crystal & case & functional & product bond length r(Al–N) for the newly formed bond [Å] \\
\hline
β-Si3N4(0001) slab with 6.0 NH2 and 6.0 NH surface sites per nm² & reaction N-AlMeCl* + N2H4 → N-AlCl(NHNH2)* + CH4 (co-reactant's ligand exchange; following N-H* + AlMe2Cl → N-AlMeCl* + CH4; the grafted Al is bonded to one N and two NH2 of the surface), periodic cell with a 1.50 nm² cross section & r²SCAN+rVV10 & 1.84 \\